DFT results

Crystal & Symmetry & Theory & Lowest optical phonon at the zone centre (negative if imaginary) [cm⁻¹] & Mean lattice thermal conductivity at 300 K [W/(m K)] & Mean lattice thermal conductivity at 300 K with a single isotope of each element [W/(m K)] \\
\hline
TaRuAs (tantalum ruthenium arsenide) & F$\bar{4}$3m, No. 216 & PET-OMat-S (machine-learned potential) & 164.1 & 19.16 & 19.42 \\